Computed values

Calculations on Nb₂CN (No. 141) with DFT-r2SCAN yield an elastic shear modulus of 175 GPa and an elastic modulus (E) of 442 GPa.

Calculations on Sn₂NaCsSb₂ (No. 160) with DFT-HSE06 yield a calculated Eg^dir of 0.63 eV.

Calculations on SrSe₂ (No. 194) with r2SCAN, without spin-orbit coupling, over all directions yield a conduction-band effective mass of 0.75 m₀.

With DFT-HSE06, we obtain for Mg3Be12Al2N12 (P-31m) a formation enthalpy of -1.12 eV atom⁻¹.

Calculations on CaB₂O₄(I) with DFT-r2SCAN yield a highest zone-centre vibrational wavenumber excluding the longitudinal-optical (LO) shift of 1604 cm^-1, a fraction of the full-spectrum IR intensity in the strongest line between 770 and 1250 cm⁻¹ of 34 %, an IR intensity of the strongest mode between 770 and 1250 cm⁻¹ of 1996 km/mol per formula unit, a ΣI_IR/V (770–1250 cm⁻¹) of 26.15 km/mol per Å³ and a strongest IR peak position (770–1250 cm⁻¹) of 1163 cm^-1.

Calculations on ScAlB₂O₆ (No. 148) (temperature: 300, grain: 20) with Boltzmann equation in r2SCAN yield a r2SCAN BTE lattice thermal conductivity at room temperature, averaged over x, y and z of 20.86 W/(m·K), a smallest eigenvalue of the κL tensor at room temperature (r2SCAN-BTE) of 18.85 W/(m·K), an anisotropy factor κ_lat(max)/κ_lat(min) at room temperature from the BTE with the r2SCAN meta-GGA of 1.16, a mean fractional phonon linewidth at room temperature from r²SCAN Boltzmann transport calculations of 0.90 %, a relative coherence contribution to the lattice thermal conductivity at room temperature (BTE, r2SCAN) of 2.00 % and a r2SCAN orientationally averaged lattice thermal conductivity κ_lat for 20 nm grains at room temperature of 7.9 W/(m·K).

With r2SCAN+rVV10, we obtain for Li3ScTiV3Co5Ge5 (Cm) a calculated Eg^dir of 1.17 eV.

With DFT-PBEsol, we obtain for Nb₂Ta₆O₁₃F₁₁ (No. 12) a calculated band gap of 0.00 eV.

With DFT-r2SCAN, we obtain for orthorhombic Ti₃Bi₄O₁₂ (No. 41) a net magnetization of 0.00 μB/atom.

Calculations on Ga₂Mo₃Nb₂Ti (No. 5) (spin-orbit: if heavy) with r2SCAN with the coupling to phonons yield an electronic heat capacity coefficient calculated with r2SCAN, after any correction for spin-orbit interaction of 43.97 mJ/(mol K²).

With r2SCAN+rVV10, we obtain for Ga₃InSe₄ (No. 62) a bulk modulus K of 28 GPa.

With DFT-HSE06, we obtain for Ta₂Au₃Cu₃Te₈ (No. 160) a formation enthalpy of -0.36 eV atom⁻¹.

With HSE06+D3, we obtain for Sn₃GeS₈ (No. 164) a net magnetization of 0.00 μB/atom.

With r2SCAN+rVV10, we obtain for In₄Pt₃Pd (No. 146) a theoretical density of 13.51 g/cm^3, an E_hull (compound itself excluded from the hull) of 41 meV atom⁻¹, a cohesive energy (E_coh) of 4.73 eV atom⁻¹ and an electronic density of states at the Fermi level N(EF) of 0.271 per eV per atom.

With DFT-r2SCAN, we obtain for PdZnO₂ (No. 131) a net magnetization of 0.00 μB/atom.

With DFT-r2SCAN, we obtain for ScTiN2 (R-3m) a calculated band gap of 0.00 eV.